gaseous SnCl(NH2), name: amidochlorotin / ωB97M-V//ωB97X-D3(BJ) (remark: not checked against measurements) / IP_vert: 9.69 eV / adiabatic ionization energy: 9.04 eV / vertical electron affinity: 0.45 eV / adiabatic electron affinity EA_ad: 0.84 eV / vertical detachment energy (VDE) of the anion: 1.42 eV
the gas-phase dissociative electron attachment e⁻ + SiMe3(NMe2) → SiMe3⁻ + NMe2 / PBE0-D3(BJ)//ωB97X-D3(BJ) (remark: not checked against measurements) / 0 K thermochemical threshold energy: 3.12 eV
cubic NiAl (nickel monoaluminide) [Pm-3m], free-standing (110) slab, 4.05 nm thick,, number of atomic layers N = 20 / RPBE on rescaled r²SCAN geometries (remark: this method missed its lab check on elements' work functions) / Φ: 4.64 eV
Gd-doped polar orthorhombic HfO2 (Pca2₁) with Gd on 12.5% of cation sites and charge-compensating vacancies on 3.12% of O sites, unstressed, disorder represented by a single Hf28Gd4O62 quasirandom cell / r²SCAN+rVV10 / direction-averaged clamped-strain static permittivity: 22.1 / κ along the long axis a (static, fixed strain): 19.4 / ε_22(0), electronic plus ionic, at fixed strain: 22.3 / polar-axis (c) static dielectric constant, strain-clamped: 24.6
Si(111) with a single hydrogen atom chemisorbed on each first-layer silicon atom, etch step (*Si)3Si• + BCl3(g) → (*Si)3SiCl + BCl2(g) (the dangling bond taking Cl from BCl3), in-plane cell area of 1.15 nm² / r²SCAN+rVV10 / change in outward dipole moment per cell from the initial surface to the transition state: -0.32 e Å / Hirshfeld partial charge on the reacting silicon in the transition state: 0.08 e / Hirshfeld partial charge on the reacting boron in the transition state: 0.07 e / Hirshfeld partial charge on the reacting chlorine in the transition state: -0.03 e / Δμ per cell along the outward normal (final minus initial surface, any gaseous product removed): -0.13 e Å
gas-phase dissociation GeH3(SMe)⁺ → GeH3 + SMe⁺ / ωB97M-V//ωB97X-D3(BJ) (remark: not checked against measurements) / D(0 K): 3.60 eV
O segregated to the Σ75 (3 -4 0)/(2 -11 10) asymmetric grain boundary (52.2°) in fcc Ir, putative ground state, 5.41 solutes/nm² / LAK + Landauer transport (remark: the same calculation in r2SCAN missed its lab check on pure metals' clean boundaries; the solute changed the boundary's structure; a lower structure may exist) / excess specific resistance relative to the clean boundary: 0.146 fΩ m² / Sharvin-corrected specific resistance: 0.762 fΩ m² / mean electron reflection probability for incidence from the (3 -4 0) grain: 60.6 % / mean electron reflection probability for incidence from the (2 -11 10) grain: 59.9 % / Landauer G/A: 0.7909 ×10¹⁵ S/m²
amorphous InGaZnO4, Zn atom (bonded to 5 O; 2.90 Å from the defect) at interstitial H (charge +1; as a hydroxyl; nearest metals Zn at 2.3 Å, Zn at 2.6 Å, Zn at 2.6 Å, Zn at 2.7 Å and Ga at 2.8 Å) / r2SCAN meta-GGA (remark: such values missed their lab check; a learned potential made the glass; the sign means little, as η is near 1) / QCC C_Q for Zn-67: -16.8 MHz / quadrupole asymmetry parameter η: 0.91
cubic Al3Sc (scandium trialuminide) [Pm-3m], vacancy-mediated migration of Na, substitutional on the Al site, paired with V_Al / RPBE on r²SCAN geometries (remark: not checked against measurements; activation energies built on it missed their lab check) / migration energy for three-dimensional diffusion: 0.98 eV / highest saddle-point energy for solute jumps, relative to the most stable solute–vacancy pair: 0.23 eV
amorphous oxide of In and Zn in the atomic ratio 1:2, O atom (bonded to 1 In and 3 Zn at 1.99 to 2.20 Å) (the lower in coupling of 2 such), no defects, quench #1 / LAK on r²SCAN geometries (remark: such values missed their lab check; a learned potential made the glass) / NQCC C_Q for ¹⁷O: 2.21 MHz
N2O/Rh(111) adsorption system / optB88-vdW//rev-vdW-DF2 (remark: the same calculation in rev-vdW-DF2 missed its lab check on binding energies) / harmonic free energy of adsorption at 10 Pa and 200 °C: 0.59 eV / harmonic free energy of adsorption at 10 Pa and 300 °C: 0.84 eV / harmonic free energy of adsorption at 10 Pa and 400 °C: 1.08 eV
lone Cu ad-atom on Mo(100) / RPBE (remark: the same calculation in r2SCAN+rVV10 missed its lab check on barriers) / E_a for hopping along the fast-diffusion direction: 0.576 eV / E_a for hopping along the second-fastest diffusion direction: 0.587 eV
p-OSG (SiCOH) with 2 CH3 per 3 Si (cell composition Si27C18O45H54), reaction Si-CH3 + NH3 → Si-NH2 + CH4 of one molecule with one Si-CH3 bond, one reaction site chosen for a low transition state (1.84 Å bond, attacked Si with 3 O and 1 C nearest neighbors, leaving C with 3 H and 1 Si at 109°, 112° and 112° to the bond), evaluated in the pre-reaction complex / r²SCAN+rVV10 (remark: the glass is a bond-switching model) / leaving-group distance d(Si–C_lg) at the attacked Si: 1.84 Å / Si(attacked)–N(molecule) distance: 4.03 Å / distance d(N–H) between the molecule's N and the H being transferred: 1.02 Å / internuclear distance r from the migrating H to the leaving-group C: 4.62 Å
gas-phase reaction Sn(NEt2)4 → Sn(NEt2)3 + NEt2 / a collision-limit estimate on r²SCAN-D4//PBE0-D3(BJ) (remark: not checked against measurements) / log10 of an upper bound on the high-pressure rate constant in s⁻¹ at 200 °C: 0.9 / log10 of an upper bound on the high-pressure rate constant in s⁻¹ at 300 °C: 4.5 / log10 of an upper bound on the high-pressure rate constant in s⁻¹ at 400 °C: 6.9
β-Si3N4(0001) with 6.0 NH2 and 6.0 NH per nm², C atom (in C5H7O2, which has no bond to the surface; bonded to 3 H and C; one of 2 alike) of reacted acetylacetone (enol) (split into C5H7O2 (with no bond to the surface) and H (on N)), coverage 0.67 per nm² / r²SCAN ΔSCF on r²SCAN+rVV10 geometries (remark: its lab check passed, but had no case like this; other products may be lower) / C 1s XPS binding energy referred to the vacuum level of the surface before adsorption and calibrated to a single measured peak: 288.92 eV
barium-doped ZrO2, antipolar orthorhombic phase (Pbca), 3.12% of cation sites doped, 1.56% of oxygen sites vacant as compensation, polar-phase (001) in-plane lattice, ε_∥ = +2%, this phase in its lowest-energy epitaxial orientation, single quasirandom Zr31BaO63 supercell / r2SCAN meta-GGA (remark: not checked against measurements) / shortest lattice parameter of the pseudocubic cell: 4.982 Å / pseudocubic lattice parameter b_pc, with a_pc ≤ b_pc ≤ c_pc: 5.176 Å / longest pseudocubic lattice parameter: 5.414 Å
the aqueous equilibrium [In(H2O)6]³⁺ + C3H6NO2⁻ ⇌ [In(C3H7NO2)(OH)(H2O)4]²⁺ + H2O, ligand, in any protonation state: β-alaninate / r²SCAN-D4/SMD//B3LYP-D4 with no outer waters (remark: the same calculation in ωB97M-V/SMD missed its lab check; the method's mean absolute error on like measurements is 8.8 log units) / log stability constant (log₁₀ K) at 25 °C: 21.3
hexagonal wurtzite GaN(0001) slab between the N-terminated (111) surfaces of two TiN electrodes shorted together, 8 cation layers thick, rock-salt TiN strained to match the film, abrupt interfaces, single domain / r²SCAN+rVV10 (remark: not checked against measurements; the electrode is strained by up to 6.6%; an electrode reconstructed) / out-of-plane polarization change ΔP_z from the layered hexagonal phase to the film-center structure at zero field: 133.5 μC/cm2 / strain normal to the interface at the film's mid-thickness, taking bulk with the same in-plane lattice as zero: -0.2 %
*SiHF3 → *SiHF2 + *F on NbSi2(10-12) (Si-terminated) / optB88-vdW//rev-vdW-DF2 (remark: not checked against measurements) / energy change of the surface reaction, each species adsorbed on its own: -0.14 eV
Ge(001)-(2×1), bare except at the reaction site, reaction PH2* → PH* + H* (decomposition of an adsorbed fragment; the group's H moves to a surface Ge atom that is two bonds from its site, and its P atom bonds to a surface Ge atom that is two bonds from its site) at the two atoms of one dimer (Ge-PH2 and Ge-H), surface supercell of 2.56 nm² / transition-state theory on RPBE//r²SCAN+rVV10 (remark: r2SCAN+rVV10 missed its lab check on barriers; a bare dimer is flat rather than buckled in some state; a spin crossing wasn't calculated) / log10(k/s⁻¹) at 300 °C: 1.1 / log10(k/s⁻¹) at 400 °C: 2.8 / log10(k/s⁻¹) at 500 °C: 4.1
elementary step SiFI3* → SiI3* + F* on the Ru/Si-terminated (110) surface of RuSi in the CsCl structure type / r²SCAN+rVV10//rev-vdW-DF2 (remark: the same calculation in rev-vdW-DF2 missed its lab check; only an estimate, as no saddle converged; further bonds break past the saddle) / activation energy (E_a) relative to the adsorbed reactant state: 0.60 eV / transition-state energy referenced to the vapour-phase reactant: -0.60 eV
hexagonal Ti5Si3 (pentatitanium trisilicide) [P63/mcm], O interstitial defect / RPBE + defect scattering theory (remark: not checked against measurements; only the initial slope, as a whole at.% may add far less; may not be converged with the cell's size) / orientationally averaged specific residual resistivity (dilute limit): 12.6 μΩ cm per at.%
near-interfacial interstitial H in a stack of nitrided SiO2 on the polar faces of 4H-SiC, nitrided SiO2/4H-SiC(000-1) interface 2 (C face), 1.2 Å into the a-SiO2, bound to 1 N in the +1 charge state and 1 C in the -1 state / HSE06 hybrid DFT (remark: one site in one model; the H stays a proton, with its electrons on the stack's own atoms; this method missed its lab check) / C-13 Fermi-contact coupling constant of the atom with the highest spin density, charge state 0: 118.6 MHz
gas-phase reaction TiI4 + NH3 → TiI3(NH2) + HI / PBE0-D3(BJ) / magnitude of the imaginary vibrational frequency at the first-order saddle point: 578 cm⁻¹ / breaking N-H bond length in the transition state: 1.398 Å / breaking Ti-I bond length in the transition state: 4.359 Å / internuclear distance of the partially formed I-H bond in the activated complex: 1.809 Å / internuclear distance of the partially formed Ti-N bond in the activated complex: 1.928 Å